Crystal & Symmetry & System & Theory & Remark & Result \\
\hline
ordered LaTe$_{0.75}$S$_{0.25}$ & R$\bar{3}$m & (11$\bar{2}$0) face, d$_{slab}$ = 6.5 Å & r2SCAN & - & average distance from each atom to its closest neighbor 3.048 Å; slab thickness between the outermost nuclei 4.814 Å; shortest interatomic contact 2.791 Å \\
CsCl-type RuSi & Pm-3m & W substituting for Si, 1 in 16 & r2SCAN+SOC & - & mean density of states in a window of roughly ±0.4 eV centred on E$_F$ 0.343 states/eV per atom \\
Li2AlGaTeSe3 & P1 & - & PBEsol & - & hole effective mass (harmonic mean over directions) 0.458 m_e; energy relative to the composition-weighted average of Li$_2$AlGaTe$_4$ and Li$_2$AlGaSe$_4$ in their Pc forms 6.580 meV per atom \\
Cu$_2$GeS$_3$ & Imm2 & substitutional Rh on the Ge site, substitution level 1/5 & rev-vdW-DF2 & - & mean density of states in a window of roughly ±0.4 eV centred on E$_F$ 0.256 states/eV per atom \\
SrWO$_4$ (strontium tungsten oxide) & P2/c & (010) face, d$_{slab}$ = 17.3 Å & LDA & doubtful: it includes the strain energy of another functional's geometry & surface energy 0.79 J m-2 \\
Y$_6$PtTe$_3$S$_2$ & C2/m & substitutional Br on the S site, substitution level 1/8 & PBEsol & - & substitution energy E$_{sub}$ 1.74 eV \\
LiSc$_2$NbO$_6$ (lithium scandium niobium oxide) & R3 & neutral Nb vacancy, 40-atom supercell, referenced to the pure elements & PBEsol & - & formation energy E$_f$ 16.96 eV \\
Zr4Se3S & I4mm & - & r2SCAN & doubtful & energy relative to the composition-weighted average of ZrS and ZrSe in their P4/nmm forms 13.80 meV per atom \\
Ti$_4$NbGe$_3$ (titanium niobium germanide) & I4/mcm & (101) face, d$_{slab}$ = 11.3 Å & r2SCAN & - & mean density of states in a window of roughly ±0.2 eV centred on E$_F$ 0.862 states/eV per atom \\
CaY$_3$Ag$_4$ intermetallic & P4/mmm & neutral antisite Ag on the Y sublattice (site 2 of 3), periodic cell with 32 atoms & r2SCAN & - & average outward movement of the atoms coordinating the defect site 0.071 Å; maximum atomic displacement in the host lattice 0.146 Å \\
Ca$_3$SiO & Imma & substitutional P on the O site, substitution level 1/6 & r2SCAN & - & substitution energy E$_{sub}$ 6.17 eV \\
SrSbO2Cl & P21/m & (010) surface, 12.5 Å film & r2SCAN+rVV10 & - & EA 1.88 eV \\